Computed values

When Cd₂Zn₄SeS₅ (P1) (+3% strain applied along the [001] axis) is calculated with r2SCAN (remark: without LO-TO splitting), the ω_max(Γ) is 319 cm-1.
When TiRh₃ (Pm3̄m) is calculated with PET-OMAD-S (machine-learned potential) (remark: without LO-TO splitting), the ω_max(Γ) is 222 cm-1.